Computed values

rhombohedral barium hydride nitride [No. 166], -0.5% isotropic strain within the (0001) plane / RPBE / energy relative to the unstrained cell 0.336 meV/atom / mean in-plane stress, positive in tension -0.428 GPa
rock-salt calcium sulphide, +0.8% isotropic strain within the (001) plane / LDA / energy relative to the unstrained cell 1.458 meV/atom / mean in-plane stress, positive in tension 1.321 GPa
fcc platinum, +1.5% isotropic strain within the (001) plane / SevenNet-l3i5 (machine-learned potential) / energy relative to the unstrained cell 3.627 meV/atom / mean in-plane stress, positive in tension 2.360 GPa
fluorite calcium difluoride, +4.5% biaxial strain in (001), no Poisson relaxation / PET-OMat-S (machine-learned potential) / energy relative to the unstrained cell 31.13 meV/atom / mean in-plane stress, positive in tension 7.144 GPa
zinc-blende ZnSe, +2% isotropic strain within the (001) plane / Stillinger-Weber (force field) / energy relative to the unstrained cell 5.378 meV/atom / mean in-plane stress, positive in tension 1.927 GPa
3C-carborundum [No. 216], uniaxial [111] strain of +1.5% / Vashishta (force field) / energy relative to the unstrained cell 2.461 meV/atom / uniaxial stress, positive in tension 5.093 GPa
rhombohedral TiSiC₂ [No. 160], -0.75% isotropic strain within the (0001) plane / PBE / energy relative to the unstrained cell 1.709 meV/atom / mean in-plane stress, positive in tension -3.026 GPa
tetragonal platinum monosulfide [No. 131], -3% isotropic strain within the (001) plane / PBEsol / energy relative to the unstrained cell 16.66 meV/atom / mean in-plane stress, positive in tension -4.846 GPa